Within DFT (PBEsol), scandium germanide (Sc5Ge3) in P6_3/mcm is found to have a cell volume per atom of 19.5 Å^3/atom.

1T-Li2NiO2 (magnetic moments in a 120° spiral) was studied in DFT (PBEsol), where its theoretical E_gap equals 1.06 eV.

the Ta-Nb-W compound Ta4Nb3W in P4/mmm was studied in DFT-LDA, where its electronic density of states near the Fermi level (within about 0.2 eV) equals 1.254 states/eV per atom.

Within DFT (PBEsol), orthorhombic FeSi2 (pressurized to 6 GPa) (remark: doubtful: two programs disagree under PBEsol) is found to have a m_e* of 4.86 m0.

Within optB88-vdW, silver lithium molybdenum oxide (Ag2Li2MoO4) in C2/m is found to have an electronic density of states near the Fermi level (within about 0.2 eV) of 0.121 states/eV per atom.

Within CHGNet 0.3.0 (machine-learned potential), lithium cadmium gallium sulfide (LiCd2GaS4) in I-4 ((001) plane strained biaxially by +1.5%) is found to have a cell volume per atom of 23.4 Å^3/atom.

Within PET-OMat-S (machine-learned potential), the Ti-Mn-Al compound Ti2Mn4Al3 in P-3m1 is found to have an elastic tensor component C44 of 65.56 GPa, a ν_H of 0.281, a polycrystalline P-wave velocity of 6.639 km s⁻¹, an isotropic aggregate V_S of 3.662 km s⁻¹ and a Θ_D (elastic) of 515.4 K.

Within r2SCAN meta-GGA, TaMoB in Cmcm is found to have an electronic density of states near the Fermi level (within about 0.2 eV) of 0.331 states/eV per atom.